Calculated properties

1. a single Mo adatom on Cu(100) with Pd in a quarter of its top layer: transition-state theory on r²SCAN+rVV10 (remark: not checked against measurements; the added element's arrangement is assumed) rate per path of hopping in the easiest direction (25 °C) 68000 s⁻¹, rate per path of hopping in the easiest direction (100 °C) 2.3e+06 s⁻¹, rate per path of hopping in the easiest direction (250 °C) 1.3e+08 s⁻¹, rate per path of hopping in the easiest direction (400 °C) 1.2e+09 s⁻¹
2. amorphous HfO2 surface with an OH density of 6.7 nm⁻², reaction O-H* + HfCp2Me2 → O-Hf(C5H5)Me2* + CpH (HfCp2Me2 = bis(cyclopentadienyl)dimethylhafnium) at a full inhibitor layer of aniline (bound by aniline + OH* → C6H6N* + H2O; 4.2 per nm²), less one molecule per cell,, 1.19 nm² of surface per supercell: r²SCAN+rVV10 (remark: a surface atom is drawn up, over an unknown barrier; an unconfirmed saddle; one patch of a glass that a learned potential made) reacting H-C distance at the transition state 1.36 Å, reacting Hf-O distance at the transition state 2.11 Å, reacting O-H distance at the transition state 1.29 Å, reacting Hf-C distance at the transition state (shortest of 5) 2.89 Å, reacting Hf-C distance at the transition state (longest of 5) 3.92 Å
3. hydroxylated m-ZrO2(-111), bridging OH coverage 4.5 nm⁻², reaction Hf(NMe2)4 → Hf(NMe2)3* + NMe2* (Hf(NMe2)4 = tetrakis(dimethylamido)hafnium), 1.33 nm² of surface per supercell: r²SCAN+rVV10 (remark: this method missed its lab check on barriers; includes a rearrangement of the surface) activation barrier (from the adsorbed state) 1.32 eV
4. Mo thermal ALD on Mo(321) with MoOCl4 as the precursor and SiH4 as the co-reactant, doses: 10 Pa for 2 s then 100 Pa for 10 s, with 5 s purges: a mean-field microkinetic model on rev-vdW-DF2 (worse than guessing on published processes) (remark: this model missed its lab check; every site acts as a step edge in the model; saturation is unsure, as dense layers rebuild the surface; no growth of Mo, with solid SiO2 favoured; that may be false, as this functional puts deposition too far uphill) net Mo growth per cycle (100 °C) 0.00 atoms/nm², net Mo growth per cycle (200 °C) 0.00 atoms/nm², net Mo growth per cycle (300 °C) 0.00 atoms/nm², net Mo growth per cycle (400 °C) 0.00 atoms/nm²
5. cubic Nb [Im-3m], under (123)[11-1] shear, all other stress components relaxed: r²SCAN (remark: this method missed its lab check; the structure may change to another form before the highest stress) ideal shear strength (first peak of the true stress) 9.01 GPa, ratio of the ideal strength to the shear modulus 0.373
6. amorphous SiO2, one NH3 molecule, at one cell's lowest site, centred 2.28 Å from the nearest atom of the undisturbed glass, closest contact N to Si 2.03 Å, at rest: r²SCAN+rVV10 (remark: a learned potential made the glass) harmonic wavenumber of the guest with the glass held still (highest mode) 3530 cm-1, harmonic wavenumber of the guest with the glass held still (2nd highest mode) 3510 cm-1, harmonic wavenumber of the guest with the glass held still (3rd highest mode) 3400 cm-1, harmonic wavenumber of the guest with the glass held still (4th highest mode) 1640 cm-1, harmonic wavenumber of the guest with the glass held still (5th highest mode) 1620 cm-1, harmonic wavenumber of the guest with the glass held still (6th highest mode) 1290 cm-1
7. defect complex of an oxygen vacancy and an added fluorine atom near the a-SiO2/a-InGaZnO4 heterointerface (model 2), 1.2 Å into the a-InGaZnO4 from interface 1: r²SCAN (remark: one site in one model; the defect moves or rebonds away from this site; a nearby site is lower; a lower structure may be missing; not checked against measurements) passivation reaction energy (negative if exothermic) exchanging atoms with F2 molecules (Fermi level at mid-gap of amorphous InGaZnO4) -4.20 eV, passivation reaction energy (negative if exothermic) from HF, releasing 1/2 H2 (Fermi level at mid-gap of amorphous InGaZnO4) -1.39 eV
8. Pca21-phase HfO2 with silicon on 3.12% of its cation sites and charge-uncompensated vacancies on 3.12% of its O sites, σ = 0, Hf31SiO62 SQS (one configuration), homogeneous P reversal through P4_2/nmc: LDA (remark: the same calculation in r2SCAN+rVV10 missed its lab check; the tetragonal structure is distorted; real films switch at far lower fields) intrinsic coercive field from the path's steepest slope (forward) 20.9 MV/cm, intrinsic coercive field from the path's steepest slope (backward) 16.4 MV/cm
9. amorphous InZnO_x (In/Zn = 1/3), Zn atom (bonded to 3 O and 1 H; to 4 O without the defect; 1.66 Å from the defect) at an O vacancy holding one H (charge +1; as H on metal; the missing O was bonded to 1 In and 3 Zn; nearest metals Zn at 1.7 Å, In at 2.1 Å, Zn at 2.2 Å, Zn at 2.5 Å and Zn at 3.1 Å): HSE06 on r²SCAN geometries (remark: such values missed their lab check; a learned potential made the glass) quadrupole coupling C_Q of ⁶⁷Zn 15.2 MHz
10. amorphous InZnO_x (In/Zn = 1/1), O atom (bonded to 3 In and 1 Zn; 2.43 Å from the defect) at an O vacancy holding one H (charge +1; as H on metal; the missing O was bonded to 3 In and 1 Zn; nearest metals In at 2.0 Å, In at 2.3 Å, In at 2.5 Å, Zn at 2.6 Å and Zn at 2.6 Å): LAK on r²SCAN geometries (remark: such values missed their lab check; a learned potential made the glass) quadrupole coupling C_Q of ¹⁷O -2.48 MHz
11. an adatom of Ti on free-standing monolayer 2H-MoS2: HSE06 highest stable charge 2 e, lowest stable charge 0.00 e
12. an interstitial O2 molecule in amorphous In-Ga-Zn oxide (In:Ga:Zn = 2:1:1), at a site beside a void where it rests at charge 0 as a triplet O2 molecule, with O bonded to In at 2.54 Å, In at 2.57 Å, and O bonded to no metal: DD-PBE0 (remark: a learned potential made the glass; not checked against measurements, and a related check on crystals missed; one site in one model; includes a lasting rearrangement of the glass) transition level below conduction band (0/-2) 1.20 eV, transition level below conduction band (-1/-2) 1.10 eV
13. reaction Ru(EtCp)(dmpd)* → Ru(CH3C(CH)CHC(CH2)CH3)(EtCp)* + H* on Ru(0001), dmpd: 2,4-dimethylpentadienyl: harmonic transition-state theory on rev-vdW-DF2 (remark: this method missed its lab check on barriers) log10 of the backward rate constant in s⁻¹ (300 °C, per site at unit coverages) -15.3, log10 of the reaction probability per collision from the gas (300 °C) 0.0
14. gaseous AlHEt, name: ethylhydridoaluminium: PBE0-D3(BJ)//ωB97X-D3(BJ) adiabatic ionization energy 6.59 eV
15. orthorhombic Ta3N5, W_i center, chemical potentials referenced to the elemental phases: rev-vdW-DF2 with HSE06 band edges (remark: a lower state may be missing; an unsure finite-size correction; not checked against measurements) formation energy with Fermi level in mid gap -0.02 eV, most stable charge with Fermi level in mid gap 5 e
16. gaseous Zr(OH), name: hydroxozirconium: ωB97M-V//ωB97X-D3(BJ) Zr 4d share of the extra electron's orbital in the relaxed anion 93 %, share of the extra electron's orbital in the relaxed anion that lies outside the free atoms' occupied shells 7 %, root-mean-square radius of the extra electron's orbital in the relaxed anion 1.6 Å
17. an extra Cl atom in amorphous Ru50Ta50, in one cell, at the highest saddle of the easiest endless path, with nearby atoms Ru 2.32, Ta 2.39, Ru 2.49, Ru 2.50, Ta 2.60, Ta 2.61 Å away, without zero-point energy: RPBE on rescaled r²SCAN geometries (remark: not checked against measurements; for H in metallic glasses such barriers are mostly above the measured ones; a learned potential made the glass) activation energy of permeation (per atom, from Cl2 gas) 3.22 eV, activation energy of diffusion 2.04 eV
18. the reaction Ti(N(CH3)2)2(NH3)Cl* → Ti(N(CH3)2)2(NH2)Cl* + H* on N/Ti-terminated TiN(100): harmonic transition-state theory on r²SCAN+rVV10//rev-vdW-DF2 (remark: the same calculation in rev-vdW-DF2 missed its lab check on barriers) log10 of the forward rate constant in s⁻¹ (200 °C) 4.9, log10 of the forward rate constant in s⁻¹ (300 °C) 6.0, log10 of the forward rate constant in s⁻¹ (400 °C) 6.8, log10 of the backward rate constant in s⁻¹ (300 °C, per site at unit coverages) -0.5
19. N,N'-diisopropyl-N'',N''-dimethylguanidine adsorbed on hydroxylated α-Al2O3(0001), with 15.3 bridging OH per nm², coverage 0.73 per nm², intact: ωB97M-V//r²SCAN+rVV10 (remark: not checked against measurements) adsorption energy (negative if bound) -1.10 eV
20. polar orthorhombic (Pca21) ZrO2 with Y on 12.5% of the cation sites and compensating vacancies on 3.12% of the O sites, with the dopants clustered on neighbouring sites, stress-free, Zr28Y4O62 cell, single domain, axis 1 the long one and 3 along the polarization as counted from fluorite: r²SCAN (remark: not checked against measurements; the polar phase is strongly distorted) piezoelectric constant e33 -0.05 C/m², piezoelectric constant e31 -0.57 C/m², piezoelectric constant e32 -1.04 C/m², piezoelectric constant e15 0.12 C/m², piezoelectric constant e24 0.87 C/m²
21. gas-phase reaction ReCp(CO)2(PH3) → ReCp(CO)(PH3) + CO: a collision-limit estimate on CCSD(T)//PBE0-D3(BJ) (remark: not checked against measurements; a ground state's spin is unsure) log10 of an upper bound on the high-pressure rate constant in s⁻¹ (200 °C) -13.3, log10 of an upper bound on the high-pressure rate constant in s⁻¹ (300 °C) -7.7, log10 of an upper bound on the high-pressure rate constant in s⁻¹ (400 °C) -3.9
22. gaseous In(NCO)3, name: tris(isocyanato)indium: r²SCAN-D4//ωB97X-D3(BJ) (remark: not checked against measurements) vertical ionization energy 10.25 eV, adiabatic ionization energy 10.27 eV, vertical electron affinity 1.12 eV, adiabatic electron affinity 2.89 eV, anion vertical detachment energy 3.79 eV
23. cubic Al [Fm-3m], cleavage along the (100) plane, fracture between adjacent planes of atoms initially 1.99 Å apart: r²SCAN rigid separation energy (at a rigid opening of 1.4 Å) 1.611 J/m², rigid separation energy (at a rigid opening of 1.9 Å) 1.862 J/m², rigid separation energy (at a rigid opening of 2.6 Å) 2.041 J/m², rigid separation energy (at a rigid opening of 3.6 Å) 2.141 J/m², rigid separation energy (rigidly separated, far apart) 2.175 J/m²
24. fivefold site on the (100) surface of ScF3, reaction Sc* + 3 F* + CH3OH(g) → Sc vacancy + ScF2(OCH3)(g) + HF(g) at a top Sc atom (originally bonded to 5 F), periodic surface cell, 1.62 nm² in area: HSE06-D3(BJ)//r²SCAN+rVV10 (remark: r2SCAN+rVV10 missed its lab check on which materials etch; the vacancy's form may be peculiar to r2SCAN+rVV10) overall reaction energy per atom removed 6.29 eV
25. interstitial oxygen in amorphous gallium zinc oxide (Ga:Zn = 1:2), charge -1, with O bonded to Ga at 1.86 Å, Zn at 1.93 Å: r²SCAN (remark: a learned potential made the glass; a lower form of another sort isn't counted) Bader charge of that O -1.02 e
26. the reaction SiI3CH3* → SiI2CH3* + I* on Si-terminated TiSi(210) (axes b < c < a): RPBE//rev-vdW-DF2 (remark: the saddle is mainly another motion than the bond's breaking; the top lies below the separated reactants or products) energy of the transition state relative to the gas-phase reactant -0.35 eV
27. Sc(CH3C(O)CHC(CH2)O) adsorbed on Sc/Si-terminated ScSi(010) (axes c < a < b): rev-vdW-DF2 (remark: this method missed its lab check) formation energy (against Sc(s), CH4(g), H2O(g) and H2(g)) 1.89 eV
28. the aqueous reaction H2O + GeH3(GeH3) → H2 + GeH2(OH)(GeH3), undissociated molecules at 1 mol/L in pure water, no explicit solvent: ωB97M-V/C-PCM//B3LYP-D4 (remark: checked against only a few measurements) Gibbs energy of reaction at 25 °C 2.5 kJ/mol
29. β-Ga2O3 [C2/m], As_O center, O site with CN = 3 (two neighbors are tetrahedral Ga), charge state +1, carrier scattering omitted, defect density 1E20/cm3, direction-averaged: PBEsol (partly with r²SCAN force constants) + T-matrix and Boltzmann transport (remark: the same calculation in r2SCAN missed its lab check on dopants that give free carriers) lattice thermal conductivity at 300 K (with only the defect's mass change) 16.0 W/(m K)
30. surface-bound SiHCl3 on (10-11)-oriented hexagonal MoSi2 with silicon termination: detailed balance with unit sticking on rev-vdW-DF2 (remark: this method missed its lab check on binding energies) log10 of the desorption rate constant in s⁻¹ (200 °C) 12.1, log10 of the desorption rate constant in s⁻¹ (300 °C) 12.7, log10 of the desorption rate constant in s⁻¹ (400 °C) 13.0
31. clean W(110) surface, reaction MoF6 → MoF5* + F* at a full inhibitor layer of bis(dimethylamino)dimethylsilane (bound by SiMe2(NMe2)2 → SiC4H12N* + C2H6N*; 1.3 per nm²), less one molecule per cell,, 1.48 nm² surface unit cell, gas-phase pressure of 10 Pa: transition-state theory on r²SCAN+rVV10 (remark: not checked against measurements; from a constrained structure, not a true saddle; with estimated vibrations) log10 of the net rate per site in s⁻¹, ignoring competing reactions (250 °C) 4.2, log10 of the net rate per site in s⁻¹, ignoring competing reactions (400 °C) 4.1, log10 of the net rate per site in s⁻¹, ignoring competing reactions (550 °C) 4.1
32. a-InGaZnO4 (low density, 5.24 g/cc), O atom (bonded to 1 Ga and 2 Zn; 1.76 Å from the defect) at interstitial H (charge +1; as a hydroxyl; nearest metals Ga at 2.4 Å, Ga at 2.5 Å, Zn at 2.9 Å, Zn at 3.1 Å and Ga at 3.2 Å): LAK on r²SCAN geometries (remark: such values missed their lab check; a learned potential made the glass) quadrupole coupling C_Q of ¹⁷O 3.09 MHz